Calculated properties

Within DFT-HSE06, a triclinic Mn2Fe5(010) slab (space group P-1) (film thickness 10.6 Å) is found to have a DOS near EF (about ±0.2 eV) of 0.289 states/eV per atom, a spin polarization around the Fermi energy of -31.52 % and a largest single-site spin moment (m_max) of 4.125 Bohr magnetons. a monoclinic In2Al(001) slab (space group C2/c) (film thickness 13.3 Å) was studied in DFT-HSE06, where its DOS near EF (about ±0.2 eV) equals 0.389 states/eV per atom. a rhombohedral CoPt2Al4(0001) slab (space group R-3m) (film thickness 6.8 Å) was studied in HSEsol+SOC (remark: doubtful: the average over energy may be far from the value at the Fermi level itself, and can even change the other way), where its DOS near EF (about ±0.2 eV) equals 0.180 states/eV per atom. Within optB88-vdW, rhombohedral SrMg2Pt (space group R3m) is found to have a DOS near EF (about ±0.2 eV) of 0.528 states/eV per atom and an average electron speed at the Fermi level of 6.122 10⁵ m/s. Within DFT-PBEsol, a (100) film of Ir2CoNi (about 7 Å thick, with Pt for the outermost Co) is found to have a DOS near EF (about ±0.2 eV) of 1.444 states/eV per atom, a spin polarization around the Fermi energy of -9.14 % and a largest single-site spin moment (m_max) of 0.737 Bohr magnetons. The (110) surface of La3Zn2Al (space group P4/mmm) (13.0 Å film) was studied in DFT-r2SCAN, where its DOS near EF (about ±0.2 eV) equals 0.792 states/eV per atom. Within DFT-PBEsol, a rhombohedral Hf2PSe(11-20) slab (space group R3m) (film thickness 7.2 Å) is found to have a DOS near EF (about ±0.2 eV) of 0.675 states/eV per atom. Within DFT-HSE06, a WC-type hafnium monosulfide(11-20) slab (space group P-6m2) (film thickness 6.7 Å) is found to have a DOS near EF (about ±0.2 eV) of 0.356 states/eV per atom. Within DFT-HSE06, a (110) film of Hf5RuRh4 (about 9 Å thick, with Ni for the outermost Rh) is found to have a DOS near EF (about ±0.2 eV) of 0.663 states/eV per atom. Within HISS, a tetragonal WPd5Cu4(110) slab (space group P4/mmm) (film thickness 3.9 Å) is found to have a DOS near EF (about ±0.2 eV) of 0.384 states/eV per atom. a tetragonal BaCu2Sb2(100) slab (space group P4/nmm) (film thickness 4.6 Å) was studied in DFT (LDA), where its DOS near EF (about ±0.2 eV) equals 0.466 states/eV per atom. A two-dimensional structure of monoclinic MoReS4 (space group Pc) (thickness of 2 layers) was studied in r2SCAN+D3(BJ), where its DOS near EF (about ±0.2 eV) equals 0.567 states/eV per atom. Within DFT-r2SCAN, a B27-titanium monoboride(110) slab (film thickness 6.8 Å) is found to have a DOS near EF (about ±0.2 eV) of 0.600 states/eV per atom. A (110) slab of MnNi2Al3 (roughly 8 Å in thickness, outermost Al sites occupied by Zn) was studied in DFT-r2SCAN, where its DOS near EF (about ±0.2 eV) equals 0.456 states/eV per atom and its largest single-site spin moment (m_max) equals 4.206 Bohr magnetons. The (010) surface of Ti5V3C2N2 (space group Cm) (3.4 Å film) was studied in DFT-PBEsol, where its DOS near EF (about ±0.2 eV) equals 1.017 states/eV per atom. a tetragonal Mg2Ru2Sn(100) slab (space group P4/mbm) (film thickness 6.6 Å) was studied in SG4, where its DOS near EF (about ±0.2 eV) equals 1.010 states/eV per atom.